formula & system & functional & remark & lower limit of log10 of the uptake rate on H-terminated Si over that on SiO2 (150 °C) & lower limit of log10 of the uptake rate on H-terminated Si over that on SiO2 (250 °C) & lower limit of log10 of the uptake rate on H-terminated Si over that on SiO2 (350 °C) & upper limit of log10 of the uptake rate on H-terminated Si over that on SiO2 (150 °C) & upper limit of log10 of the uptake rate on H-terminated Si over that on SiO2 (250 °C) & upper limit of log10 of the uptake rate on H-terminated Si over that on SiO2 (350 °C) \\
\hline
Si(100)-(2×1) with H-Si-Si-H dimers versus OH-terminated amorphous SiO$_2$ (4.1 groups/nm²) & initial uptake of trichloro(cyclopentadienyl)hafnium with no inhibitor, precursor pressure of 10 Pa & transition-state theory on HSE06-D3(BJ)//r2SCAN+rVV10 (no better than guessing on published processes) & r2SCAN+rVV10 missed its lab check on sticking probabilities; first steps on ideal surfaces, not a film's selectivity; one patch of a glass that a learned potential made; the limits are for a further step that takes 1 s or no time; the slab has a lower form; this approach missed its lab check on selectivity; uptake on H-terminated Si may be too low; uptake on SiO2 may be too low & -22.0 & -18.1 & -15.1 & -11.8 & -9.6 & -7.9 \\